DFT results

Compound, Symmetry, System, Theory, Remark, Result
Y-Pt-Ga compound YPtGa₃, I4̄m2, -, PBEsol, -, volume 17.8 A^3/atom
NbW3S8, Cm, "sheet, 2 layers", LDA, -, density of states within about 0.2 eV of the Fermi energy 0.301 states/eV per atom
BSb, Fmm2, "sheet, 1 layer", rev-vdW-DF2, -, energy of cleavage 0.26 J/m²
HfSn₂S₆ (hafnium tin sulfide), C2/m, "two-dimensional crystal, layer number N = 1", PET-OMat-S+D3(BJ) (machine-learned potential), -, energy of cleavage 0.33 J/m²
ilmenite-type LiAsO3, R-3, "(11-20) surface, 9.6 Å film", revPBE+D3(BJ), -, electron affinity (EA) 4.52 eV
Ba-Ga compound BaGa₂, P4/nmm, "cadmium incorporated on the gallium sublattice (site 2 of 2), 1 in every 16 substituted", PBEsol, -, a-axis length 4.612 angstrom; c-axis length 7.691 angstrom; average distance from the impurity site to the 4 nearest atoms 2.811 angstrom; change in average atomic volume 1.132 %
arsenopyrite-type RuSbTe(001) surface, P2₁/c, 6.1 Å thick film, LDA, -, electron affinity (EA) 4.87 eV
InGaO₃ (indium gallium oxide), R3̄, "(0001) facet, 9.4 Å thick film", PBE, -, IP 6.40 eV
ordered Mg₀.₆Zn₀.₄O, I4/mmm, "neutral missing zinc atom, 50-atom cell, μi = μi(pure element)", WC, doubtful: it includes the strain energy of another functional's geometry, energy of formation 5.01 eV
β-Si3N4, P63/m, "C substituting for N (site 1 of 2), 1 in 16", PBE+D3(BJ), -, maximum atom-resolved spin moment 0.358 μ_B
Zr₂CSe, R3̄m, "lead incorporated on the zirconium sublattice, 1 in every 14 substituted", AM05, doubtful: it includes the strain energy of another functional's geometry, substitutional energy 4.69 eV
BiSbS₃, Cm, "two-dimensional crystal, layer number N = 1", PBE+D3(BJ), -, energy of cleavage 0.35 J/m²
ordered Ga₀.₂₅Al₀.₇₅P₀.₂₅As₀.₇₅, R3m, -, HSE06, -, theoretical lowest direct band-gap energy E_dir 1.999 eV
Al3Ag, Pm-3m, -, EAM (force field), -, bulk modulus K 96 GPa
AlB₂N₃, Cmc2₁, -, MACE-MPA-0+D3(BJ) (machine-learned potential), -, volume 7.1 A^3/atom
FePd2Co3Ni3, P31m, -, LDA, doubtful: it includes the strain energy of another functional's geometry, energy relative to the composition-weighted average of FeCoNi and PdCoNi in their P3m1 forms -16.50 meV atom⁻¹
BiSb₃SeTe₅, Cm, "neutral missing tellurium atom (site 4 of 5), 30-atom cell, μi = μi(pure element)", MACE-MPA-0 (machine-learned potential), doubtful: it includes the strain energy of another functional's geometry, energy of formation 1.43 eV
Co-Cu compound CoCu₄, C2/m, -, MEAM (force field), -, volume 11.8 A^3/atom
ordered In₀.₅Al₀.₅MnGe, P4mm, -, LDA, doubtful: it includes the strain energy of another functional's geometry, E_form 0.00 eV atom⁻¹
Li-Mg-Ga compound LiMg₂Ga, Fm3̄m, "(110) facet, 6.9 Å thick film", PBEsol, doubtful, density of states within about 0.2 eV of the Fermi energy 0.317 states/eV per atom
CuCoAl2, P4/mmm, "neutral Co-on-Al antisite, 32-atom cell", LDA, -, density of states within about 0.4 eV of the Fermi energy 0.524 states/eV per atom; DOS spin polarization near EF -7.38 %; maximum atom-resolved spin moment 0.898 μ_B
MoSiC2, P3m1, "neutral Si vacancy (site 1 of 2), 32-atom cell, from the pure elements", PBE, -, energy of formation 5.68 eV
lithium niobate(001) surface, C2/c, 9.8 Å thick film, HSEsol, -, IP 7.26 eV
ordered Ge₀.₇₅Si₀.₂₅, P4̄m2, "neutral missing silicon atom, 32-atom simulation cell, Ge-rich chemical potentials", PBE, -, energy of formation 2.65 eV